Computed values

B2GP-PLYP-D3(BJ)//ωB97X-D3(BJ) predicts that the gas-phase ion-pair formation e⁻ + ZrF2(OH) → ZrF(OH)⁺ + F⁻ + e⁻ (remark: not checked against measurements) has a thermochemical threshold E_th(0 K) of 10.26 eV. r2SCAN-D4//ωB97X-D3(BJ) predicts that the electron-induced loss of a singly charged bromine cation from gas-phase MoBr2(CO)2 leaving neutral MoBr(CO)2 and 2 free electrons (remark: not checked against measurements; a ground state's spin is unsure) has a thermochemical threshold E_th(0 K) of 15.47 eV. r2SCAN-D4//ωB97X-D3(BJ) gives the gas-phase dissociative ionization e⁻ + WF5(SH) → WF5⁺ + SH + 2 e⁻ (remark: not checked against measurements) a thermochemical threshold E_th(0 K) of 11.37 eV. ωB97M-V//ωB97X-D3(BJ) predicts that the breakup of a free In(NCO) molecule into atomic indium and NCO⁻ on electron capture (remark: not checked against measurements) has a thermochemical threshold E_th(0 K) of 0.65 eV. B2GP-PLYP-D3(BJ)//ωB97X-D3(BJ) gives gas-phase negative ion production via e⁻ + CF2=CH → CF2C + H⁻ (parent molecule: 2,2-difluorovinyl radical) (remark: not checked against measurements) a thermochemical threshold E_th(0 K) of 3.89 eV. B2GP-PLYP-D3(BJ)//ωB97X-D3(BJ) gives the gas-phase dissociative electron attachment e⁻ + SiMe3(OH) → SiMe3 + OH⁻ (remark: not checked against measurements) a thermochemical threshold E_th(0 K) of 3.81 eV. CCSD(T)//ωB97X-D3(BJ) gives electron-impact ion-pair formation from gas-phase CO(OH)2 yielding HOCO⁺ and OH⁻ (parent molecule: carbonic acid) (remark: not checked against measurements) a thermochemical threshold E_th(0 K) of 11.00 eV. PBE0-D3(BJ)//ωB97X-D3(BJ) gives the gas-phase dissociative ionization e⁻ + Ge(O)Me → GeMe⁺ + O + 2 e⁻ (remark: not checked against measurements) a thermochemical threshold E_th(0 K) of 11.58 eV.